First-principles data

We ran r²SCAN on BaHfV2O8 in P-3m1 (+2% biaxial strain in the (10-10) plane) (remark: without LO-TO splitting) and found that its highest-frequency Γ mode without LO–TO splitting is 983 1/cm. We ran GGA-PBEsol on tetragonal Ag2CdSiTe4 in I-42m (remark: without LO-TO splitting) and found that its highest-frequency Γ mode without LO–TO splitting is 343 1/cm. When orthorhombic Ga4CO4 in Cmc21 is calculated with r²SCAN, the volume is 13.6 Å³ per atom. We ran PET-MAD-S 1.6 (machine-learned potential) on orthorhombic In3SbP2As2 in Amm2 (at the lattice parameters of In3GaP2As2) and found that its softest optical mode frequency at q = 0 (negative if unstable) is 17.44 1/cm. When alpha-germanium telluride in R3m (-1.6% isotropic strain within the (10-10) plane) is calculated with r²SCAN, the softest optical mode frequency at q = 0 (negative if unstable) is 86.84 1/cm, the average κL at 300 K is 3.603 W/(m K), the κph(300 K) perpendicular to the c axis is 4.203 W/(m K), the lattice thermal conductivity parallel to c (300 K) is 2.402 W/(m K) and the average κL at 300 K (isotopically pure) is 3.702 W/(m K). In the lab, GeTe (rhombohedral, R3m) shows a thermal conductivity of 8 W/(m K) (300 K, total, p-type with high carrier concentration). In the lab, unstrained GeTe (R3m) shows a thermal conductivity of 7 W/(m K) (300 K). When tetragonal V2Sn in I4/mmm (pressurized to 3 GPa) is calculated with r²SCAN, the softest optical mode frequency at q = 0 (negative if unstable) is 189.3 1/cm. We ran GGA-PBEsol on cubic ordered Ta0.75Nb0.25CoSi in P-43m and found that its effective mass of electrons is 0.25 m_0. We ran HISS on monoclinic InGa2SbAs2 in Cm and found that its calculated minimum direct band gap is 0.901 eV. We ran GW (G0W0 from PBEsol) on monoclinic In4Al3P6Sb in Cm and found that its calculated band gap Eg is 1.69 eV. We ran GGA-PBEsol on Ni3In in Pm-3m (+2% uniaxial strain along [110]) and found that its volume is 12.6 Å³ per atom. We ran r²SCAN on Ta2NbWRu2 in Cmmm (+1.5% uniaxial strain along [001]) and found that its calculated band gap Eg is 0.00 eV. We ran r²SCAN+D3(BJ) on monoclinic Y4VP2Se in P2/m and found that its magnetization M is 0.52 μ_B/atom. We ran PET-OMat-S+D3(BJ) (machine-learned potential) on cubic barium bromoiodide in F-43m and found that its Γ-point frequency of the computational cell's topmost phonon branch is 103.3 1/cm and its E_mix (ref. BaI2 and BaBr2, both Fm-3m) is 26.12 meV per atom. When Sr3Hf3Sb2P4 in P-1 is calculated with WC, the E_f is -1.10 eV per atom. We ran r²SCAN on tetragonal Rb2HfClBr5 in I4mm and found that its unit-cell edge length a is 7.582 angstrom, its c is 10.56 angstrom, its ρ is 4.290 g/cm^3 and its average distance from each atom to its closest neighbor is 2.831 angstrom. When orthorhombic ordered Sc0.4Ga0.4In0.2N in Immm is calculated with r²SCAN+D3(BJ) (remark: doubtful), the directional harmonic mean hole mass ⟨1/mh*⟩⁻¹ is 0.487 m_0.